Computed values

[PBEsol] Ba-Cu-Au compound Ba₄CuAu₂ [C2/m, no. 12] (remark: doubtful: the cell and its end members may not have kept one structure): energy of mixing from Ba4Au3 and Ba4Cu3 in the C2/m structure = -11.45 meV/atom